First-principles data

crystal  symmetry  system  theory  remark  vertical optical emission energy, conduction band to defect, charge 0 before capture [eV]  vertical optical ionization energy, electron to the conduction band, initial charge state -1 [eV]  vertical PL energy, valence band hole captured by the defect at q = -1 [eV]  E_abs for hole photoemission to the valence band from q = 0 (vertical) [eV]
4H-SiC  P63mc  Si on C's site next to interstitial F, on the hexagonal site of C, net spin 1 μB at charge 0 and 0 μB at charge -1  HSE06 hybrid DFT  one charge is never the lowest (negative U); such energies were too low in their lab check  1.24  2.50  0.64  1.90